Task: estimate the HSE06 + spin-orbit coupling result for the ZnSSe (75% Se)–HgMgS (56.25% Hg) heterointerface, pseudomorphic on GaAs(001).
Answer: band offset CBM(Hg0.5625Mg0.4375S) − CBM(ZnS0.25Se0.75) -1.054 eV, band offset VBM(ZnS0.25Se0.75) − VBM(Hg0.5625Mg0.4375S) 0.388 eV, theoretical Eg(ZnS0.25Se0.75) 2.423 eV and theoretical Eg(Hg0.5625Mg0.4375S) 1.757 eV

Task: estimate the HSE06 + spin-orbit coupling result for the Ge–InGaAs (31.25% In) heterointerface, pseudomorphic on Ge(110) (remark: this method failed a lab check: barrier for electrons).
Answer: band offset CBM(In0.3125Ga0.6875As) − CBM(Ge) -0.206 eV

Q: What does HSE06 + spin-orbit coupling give for the InGaP (56.25% In)–AlAs heterointerface, pseudomorphic on AlAs(001)?
A: The band offset CBM(AlAs) − CBM(In0.5625Ga0.4375P) is 0.046 eV, the band offset VBM(In0.5625Ga0.4375P) − VBM(AlAs) is 0.119 eV, the theoretical Eg(In0.5625Ga0.4375P) is 1.828 eV and the theoretical Eg(AlAs) is 1.992 eV.

Q: What does a dielectric-dependent hybrid + spin-orbit coupling give for the β-AlGaO3–β-(Al0.375Ga0.625)2O3 heterointerface, pseudomorphic on β-AlGaO3(−201)?
A: The band offset CBM(β-(Al0.375Ga0.625)2O3) − CBM(β-AlGaO3) is -0.267 eV, the theoretical Eg(β-AlGaO3) is 6.335 eV and the theoretical Eg(β-(Al0.375Ga0.625)2O3) is 5.993 eV.

Task: estimate the HSE06 + spin-orbit coupling result for the Zn0.125Mg0.875S0.625Te0.375–Zn0.8125Cd0.1875Se0.1875Te0.8125 heterointerface, pseudomorphic on GaSb(001).
Answer: band offset CBM(Zn0.8125Cd0.1875Se0.1875Te0.8125) − CBM(Zn0.125Mg0.875S0.625Te0.375) -0.270 eV, band offset VBM(Zn0.125Mg0.875S0.625Te0.375) − VBM(Zn0.8125Cd0.1875Se0.1875Te0.8125) -0.797 eV, theoretical Eg(Zn0.125Mg0.875S0.625Te0.375) 2.733 eV and theoretical Eg(Zn0.8125Cd0.1875Se0.1875Te0.8125) 1.665 eV

Q: What does a dielectric-dependent hybrid + spin-orbit coupling give for the KNbO3–Ba0.5Pb0.5TiO3 heterointerface, pseudomorphic on Ba0.5Pb0.5TiO3(001) (remark: this method failed a lab check: barrier for electrons)?
A: The band offset CBM(Ba0.5Pb0.5TiO3) − CBM(KNbO3) is 0.384 eV.

Q: What does a dielectric-dependent hybrid + spin-orbit coupling give for the K0.5Na0.5NbO3–KTaO3 heterointerface, pseudomorphic on SrTiO3(001) (remark: this method failed a lab check: barrier for electrons)?
A: The band offset CBM(KTaO3) − CBM(K0.5Na0.5NbO3) is 0.570 eV.

Task: estimate the a dielectric-dependent hybrid + spin-orbit coupling result for KNbO3/PbHfO3 on KTaO3(001) (remark: this method failed a lab check: barrier for electrons).
Answer: band offset CBM(PbHfO3) − CBM(KNbO3) 0.846 eV

Task: estimate the HSE06 + spin-orbit coupling result for the AlGaN (50% Al)–In0.0625Al0.8125Ga0.125N heterointerface, pseudomorphic on AlN(0001).
Answer: band offset CBM(In0.0625Al0.8125Ga0.125N) − CBM(Al0.5Ga0.5N) 0.171 eV, theoretical Eg(Al0.5Ga0.5N) 4.367 eV and theoretical Eg(In0.0625Al0.8125Ga0.125N) 4.742 eV

Q: What does HSE06 + spin-orbit coupling give for In0.875Ga0.125Sb/InSb on In0.875Ga0.125Sb(001)?
A: The band offset CBM(InSb) − CBM(In0.875Ga0.125Sb) is 0.072 eV, the band offset VBM(In0.875Ga0.125Sb) − VBM(InSb) is -0.021 eV, the theoretical Eg(In0.875Ga0.125Sb) is 0.051 eV and the theoretical Eg(InSb) is 0.103 eV.

Q: What does HSE06 + spin-orbit coupling give for InP/InAs on InP(110)?
A: The band offset CBM(InAs) − CBM(InP) is -0.397 eV, the band offset VBM(InP) − VBM(InAs) is -0.613 eV, the theoretical Eg(InP) is 1.384 eV and the theoretical Eg(InAs) is 0.375 eV.
Experimentally, the interface of InP with InAs has a conduction band offset of 0.5 eV (InP's edge is the higher).

Task: estimate the a dielectric-dependent hybrid + spin-orbit coupling result for β-Al0.5In0.25Ga1.25O3/β-Al0.75Ga1.25O3 on β-Al0.5In0.25Ga1.25O3(−201).
Answer: band offset CBM(β-Al0.75Ga1.25O3) − CBM(β-Al0.5In0.25Ga1.25O3) 0.243 eV, theoretical Eg(β-Al0.5In0.25Ga1.25O3) 5.127 eV and theoretical Eg(β-Al0.75Ga1.25O3) 5.618 eV